We ran optB88-vdW//rev-vdW-DF2 on the loss of one H atom from adsorbed CH3CH(CH3)NCHCHNC(CH)CH3 to the Al/Ni-terminated NiAl(110) surface, leaving CH3C(CH)NCHCHNC(CH3)CH3* and H* (remark: not checked against measurements) and found that its reaction energy with each species adsorbed separately is 0.36 eV.
We ran transition-state theory on optB88-vdW//r2SCAN+rVV10 on MoCl5 adsorbed on a full inhibitor layer of trichloro(propyl)silane (bound by Si(nPr)Cl3 → SiC3H7Cl2* + Cl*; 1.7 per nm²), less one molecule per cell, on pristine TiN(100) (10 Pa gas pressure, 1.78 nm² cell) (remark: not checked against measurements; its electronic state is in doubt; with estimated vibrations) and found that its log10 of the fractional coverage of physisorbed or chemisorbed intact molecules in equilibrium with the gas at 400 °C, not counting reactions is 0.0.
We ran r2SCAN+rVV10 on a 5-layer stack of WSe2 in AbA BcB CbC AcA CbC stacking (stacking written from the bottom layer up, anion sites capitalized) (remark: not checked against measurements) and found that its conduction band minimum at 0.53 of the way along Γ–K relative to the top vacuum level is -3.839 eV, its CBM weight on layer 1 from the bottom is 9 %, its CBM weight on layer 2 from the bottom is 23 %, its CBM weight on layer 3 from the bottom is 31 %, its CBM weight on layer 4 from the bottom is 28 % and its CBM weight on layer 5 from the bottom is 8 %.
When an N atom (bonded to 2 H and N) of intact adsorbed N2H4 on clean (0001) face of Al2O3 in the alpha phase (at a coverage of 0.73/nm²) is calculated with PBEsol ΔSCF on r2SCAN+rVV10 geometries, the N 1s XPS binding energy referred to the vacuum level of the surface before adsorption and calibrated to a single measured peak is 405.81 eV.
We ran r2SCAN on O_i defect in amorphous In-Ga-Zn oxide, cation ratio In:Ga:Zn = 3:1:2 (at a site where it rests at charge 0 as a peroxide ion, with O bonded to Ga at 1.95 Å, Zn at 2.38 Å, and O bonded to Zn at 1.98 Å, In at 2.40 Å, In at 2.50 Å) (remark: a learned potential made the glass; not checked against measurements, and a related check on crystals missed; a single hole may be bound too weakly; one site in one model; includes a lasting rearrangement of the glass) and found that its E_CBM - E(0/−) is 0.34 eV, its E_CBM - E(−/2−) is 0.84 eV, its E(0/−) - E_VBM is 0.87 eV and its E(−/2−) - E_VBM is 0.38 eV.
When the CsCl-type IrAl(110) / 4 atomic planes of bcc Ta(110) / CsCl-type IrAl(110) junction (bottom/middle/top, surface cell ratio 4:6:4, ε_max = 3.1%, in-plane rotation of close-packed rows between adjacent crystals 16° (lower interface), 16° (upper interface)) is calculated with RPBE (remark: the same calculation in r2SCAN missed its lab check; an idealized interface), the work of adhesion W_ad between the Ta layer and the top IrAl layer is 3.61 J m⁻².
We ran scalar-relativistic LDA on an isolated neutral Mg–Ru atom pair (lowest electronic state found, relative to the separated-atom limit) (remark: not checked against measurements) and found that its energy relative to the separated atoms at R = 1.1 Å is 55.17 eV, its energy relative to the separated atoms at R = 1.2 Å is 34.67 eV, its energy relative to the separated atoms at R = 1.3 Å is 22.03 eV, its energy relative to the separated atoms at R = 1.4 Å is 14.17 eV, its energy relative to the separated atoms at R = 1.5 Å is 8.717 eV and its energy relative to the separated atoms at R = 1.6 Å is 5.181 eV.
We ran optB88-vdW//r2SCAN+rVV10 on bis(ethylcyclopentadienyl)ruthenium adsorbed on a full inhibitor layer of butylphosphonic acid (bound by BuPO3H2 + H* → PC4H10O3* + H2; 5.1 per nm²), less one molecule per cell, on Si(100)-(2×1), with one H on each dimer atom (1.18 nm² cell) (remark: not checked against measurements) and found that its energy change on adsorption of the intact molecule (negative if bound) is -1.02 eV.
When gaseous CoCl2(NMe3) is calculated with PBE0-D3(BJ), the energy of the broken-symmetry doublet relative to the quartet is 80.1 kJ mol⁻¹.
We ran ωB97M-V/SMD//B3LYP-D4 with no outer waters on the aqueous conversion of [VOF(OH)2] (tetrahedral, singlet) to [VO2F(H2O)2] (trigonal bipyramidal, singlet) (balanced with H2O(l)) (remark: not checked against measurements) and found that its standard Gibbs energy difference (products − reactants) at 25 °C is 23.4 kJ mol⁻¹.
We ran RPBE//r2SCAN+rVV10 on the ligand transfer O* + TiF4 → O-TiF3* + F*, which hands F to a top Zn atom (originally bonded to 3 O) on bare (10-10) surface of wurtzite ZnO (simulation cell with a 1.34 nm² cross-section parallel to the surface) (remark: not checked against measurements; the ligand ends on another atom) and found that its reaction energy ΔE_r from the isolated reactants to the product is -0.96 eV.
We ran LC-ωPBE-D3(BJ)/SMD//B3LYP-D4 on H3O⁺-mediated Si–O bond hydrolysis in Si(OH)3–OSi(OH)3 (SiO2 cluster model) in aqueous solution (1 M etchant, 2 more waters treated explicitly, associative channel) (remark: this method missed its lab check; probably too high, as the hydronium must stay beside the bond) and found that its free energy of activation ΔG_act (25 °C, max. rise from reactants or any prior minimum) is 86.8 kJ mol⁻¹ and its log10 of the Eyring rate constant per bond (s⁻¹) at 25 °C and 1 M etchant is -2.4.